formula  symmetry  system  method  result
MgZnSn2As4  C2  -  MS-PBEl  calculated energy band gap 0.42 eV
TaCoNi2Al4  P4/mmm  -  LDA  magnetic moment per atom 0.09 Bohr magnetons per atom
CuRuC5N6O  I4mm, no. 107  -  PET-OMat-S (machine-learned potential)  mean atomic volume 21.5 Å³ per atom
MoInO4  Cmmm  -  BEEF-vdW  magnetic moment per atom 0.17 Bohr magnetons per atom
Ag2Cs4PAs  Amm2, no. 38  (100) plane strained biaxially by -0.8%  PET-MAD-S 1.6 (machine-learned potential)  energy difference ΔE with respect to the unstrained lattice 0.462 meV/atom; mean in-plane stress σ_∥ (positive = tensile) -0.259 GPa
GaIn3Ir8Fe4  Pm-3m, no. 221  with the lattice vectors of Fe4Co8In3Ga  AM05  density of states N(E) averaged over approximately E_F ± 0.4 eV 0.815 states/eV per atom; spin polarisation near the Fermi level -54.95 %; largest atomic spin magnetic moment 2.928 μ_B
MnAu6Ag2  C2/m  +2.4% biaxial strain in the (100) plane  PBEsol  magnetic moment per atom 0.47 Bohr magnetons per atom
Al6Co5Pt  Cmmm, no. 65  -  WC  calculated energy band gap 0.00 eV